Simulation summary

PrGdCu2O2Se2 (space group P4mm) was studied in r²SCAN shifted to the HSE06 gap, where its RI (long-wavelength limit) equals 2.61, its high-frequency dielectric constant equals 6.79, its optical constant n at 589 nm equals 2.80, its static electronic birefringence equals 0.098, its optical birefringence at 589 nm equals 0.149 and its optical absorption edge at 1 μm⁻¹ (direct transitions only) equals 2.51 eV. ZrPd3 (space group Pm-3m) was studied in r2SCAN meta-GGA (remark: metallic, and in good metals electrons carry most of the heat), where its Wiedemann–Franz electronic thermal conductivity at room temperature equals 45 W m-1 K-1, its B/G ratio equals 2.29, its compressional wave velocity equals 5.27 km s⁻¹, its transverse wave speed c<sub>T</sub> equals 2.77 km s⁻¹, its mean sound speed equals 3.10 km s⁻¹, its Debye temperature (Θ<sub>D</sub>) equals 366 K and its minimum phonon thermal conductivity equals 0.95 W m-1 K-1. Within r²SCAN+rVV10, Y<sub>2</sub>PoS<sub>2</sub> (space group #164) is found to have a density-of-states mass of conduction electrons of 0.94 m₀, an effective conduction band density of states (300 K) of 2.3e+19 cm⁻³, a ΔE to next CB of 1.27 eV, an effective mass (holes) of 0.80 m₀, a m*<sub>DOS</sub>,h of 1.1 m₀ and an effective DOS N<sub>v</sub> (T = 300 K) of 3e+19 cm⁻³. BaBiAlSe<sub>4</sub> (space group #11) was studied in r²SCAN with spin–orbit coupling, where its spin-orbit-induced spin splitting in the valence band equals 0.00 meV, its coefficient α of the SOC-induced valence-band spin splitting equals 0.00 eV Å, its spin-orbit-induced spin splitting in the conduction band equals 0.00 meV and its conduction band spin splitting parameter α<sub>c</sub> equals 0.00 eV Å. NHS<sub>2</sub>O<sub>4</sub>F<sub>2</sub> (space group #4) was studied in r²SCAN+rVV10 shifted to the HSE06 gap, where its optical absorption edge at 1 μm⁻¹ (direct transitions only) equals 8.90 eV, its calculated absorption onset relative to the band gap equals 0.71 eV, its optical absorption edge at 10 μm⁻¹ (direct transitions only) equals 9.14 eV, its coefficient of direct absorption for 589 nm light equals 0.00 per μm and its photovoltaic efficiency limit of a 0.5 μm film from direct optical transitions equals 0.0 %. MgSc<sub>4</sub>S<sub>5</sub> (space group #87) was studied in r2SCAN meta-GGA, where its imaginary part of the interband dielectric function at 0.5 eV equals 59, its imaginary part of the interband dielectric function at 0.75 eV equals 35, its imaginary part of the interband dielectric function at 1 eV equals 11, its imaginary part of the interband dielectric function at 1.25 eV equals 5.9, its imaginary part of the interband dielectric function at 1.5 eV equals 3.9 and its imaginary part of the interband dielectric function at 2 eV equals 2.0. IrAsS (space group Pmn21) was studied in r2SCAN meta-GGA, where its volume equals 16.9 Å3/atom. Within r²SCAN+rVV10, Sc<sub>3</sub>AsTe<sub>3</sub> (space group #176) is found to have a magnitude of C<sub>Q</sub>(As) of 33.7 MHz, a position of the highest-frequency peak in the arsenic NQR spectrum of 16.9 MHz, a V<sub>zz</sub> at the Te nucleus of -6.32 ×10²¹ V/m² and a tellurium electric field gradient (EFG) asymmetry parameter of 0.84. Ca3EuN2I2 (space group P3m1, #156) was studied in r2SCAN meta-GGA, where its volume equals 23.3 Å3/atom. Sc<sub>2</sub>MgAg (space group #123) was studied in r2SCAN meta-GGA, where its absorption cross section per particle volume (C<sub>abs</sub>/V) for a small sphere immersed in water, 400 to 700 nm equals 25 μm²/μm³ and its absorption cross section per particle volume (C<sub>abs</sub>/V) for a small sphere immersed in water, 700 to 1350 nm equals 7.6 μm²/μm³. Ti<sub>2</sub>CuZn<sub>5</sub> (space group #139) was studied in r2SCAN meta-GGA, where its intensity reflection coefficient at 450 nm equals 52 %, its intensity reflection coefficient at 550 nm equals 54 %, its intensity reflection coefficient at 633 nm equals 51 % and its intensity reflection coefficient at 650 nm equals 50 %. Sr2Sb2O5 (space group Pnma) was studied in r2SCAN meta-GGA, where its calculated smallest same-k valence-to-conduction gap with SOC equals 2.68 eV. NiCu3 (space group Fm-3m) was studied in r2SCAN meta-GGA, where its unscreened Drude plasma energy equals 6.17 eV, its quasi-static Q<sub>LSPR</sub> (−ε<sub>1</sub>/ε<sub>2</sub>) at 633 nm equals 0.63, its opaque-surface solar absorptance α<sub>sol</sub> equals 30 %, its visible transmittance T<sub>vis</sub> at a film thickness of 10 nm equals 27 % and its ⟨ε<sub>2</sub>^inter⟩ (800–2500 nm) equals 29. Ca<sub>4</sub>AuSn<sub>8</sub> (space group #25) was studied in r2SCAN meta-GGA, where its DOS at E<sub>F</sub> with SOC equals 0.45 per eV per atom. Within r2SCAN meta-GGA, La<sub>4</sub>Rh<sub>2</sub>Pd (space group #122) is found to have an imaginary part of the interband dielectric function at 0.5 eV of 76, an imaginary part of the interband dielectric function at 0.75 eV of 55, an imaginary part of the interband dielectric function at 1 eV of 42, an imaginary part of the interband dielectric function at 1.25 eV of 30, an imaginary part of the interband dielectric function at 1.5 eV of 24 and an imaginary part of the interband dielectric function at 2 eV of 19. Ag<sub>4</sub>Au<sub>5</sub>In (space group #123) was studied in r2SCAN meta-GGA, where its V<sub>zz</sub> at the In nucleus equals -4.58 ×10²¹ V/m², its indium electric field gradient (EFG) asymmetry parameter equals 0.00, its magnitude of C<sub>Q</sub>(In) equals 85.4 MHz and its position of the highest-frequency peak in the indium NQR spectrum equals 14.2 MHz. Na2CuCoF6 (space group P21/c) was studied in r²SCAN+U, where its mean Bader basin volume V<sub>Bader</sub> of Na equals 8.1 Å^3, its mean Bader basin volume V<sub>Bader</sub> of Cu equals 8.7 Å^3, its mean Bader basin volume V<sub>Bader</sub> of Co equals 9.1 Å^3 and its mean Bader basin volume V<sub>Bader</sub> of F equals 13.7 Å^3. Rb<sub>3</sub>U<sub>2</sub>NpSe<sub>6</sub> (space group #12) was studied in HSE06 hybrid DFT, where its calculated E<sub>g</sub> (direct) equals 1.20 eV. Within r²SCAN+rVV10, KAg<sub>2</sub>AsSe<sub>3</sub>S (space group #8) is found to have an occupation n_3p per K atom of 6.0, a barycentre of the filled part of the K 3p band referenced to the valence band edge E<sub>v</sub> of -13.75 eV, an occupation n_4d per Ag atom of 9.8, a barycentre of the filled part of the Ag 4d band referenced to the valence band edge E<sub>v</sub> of -3.73 eV, an occupation n_4s per As atom of 1.5 and a barycentre of the filled part of the As 4s band referenced to the valence band edge E<sub>v</sub> of -13.13 eV. CaAgBiS<sub>3</sub> (space group #11) was studied in r²SCAN shifted to the HSE06 gap with spin–orbit coupling, where its calculated absorption onset relative to the band gap equals 0.49 eV, its optical absorption edge at 10 μm⁻¹ (direct transitions only) equals 2.27 eV, its coefficient of direct absorption for 589 nm light equals 4.1 per μm and its photovoltaic efficiency limit of a 0.5 μm film from direct optical transitions equals 20.6 %. K<sub>3</sub>Pu<sub>2</sub>ZrSe<sub>6</sub> (space group #12) was studied in r²SCAN+rVV10, where its mean Bader basin volume V<sub>Bader</sub> of K equals 21.2 Å^3, its mean Bader basin volume V<sub>Bader</sub> of Pu equals 22.1 Å^3, its mean Bader basin volume V<sub>Bader</sub> of Zr equals 14.6 Å^3 and its mean Bader basin volume V<sub>Bader</sub> of Se equals 36.7 Å^3. Within r²SCAN+rVV10, Rb<sub>5</sub>PuO<sub>4</sub> (space group #2) is found to have a volume of 28.7 Å3/atom. Ho(SeO3)F (space group P21/c) was studied in r2SCAN meta-GGA, where its hole mass 10° off the ab-plane normal equals 1.6 m₀, its hole mass along the b-axis equals 7.5 m₀ and its effective hole mass along a direction 10° from the a axis equals 9.0 m₀. Sc<sub>4</sub>HfZr (space group #15) was studied in r2SCAN meta-GGA, where its mean net atomic charge of Sc from Bader analysis equals 0.57 e, its mean net atomic charge of Hf from Bader analysis equals -1.56 e and its mean net atomic charge of Zr from Bader analysis equals -0.70 e.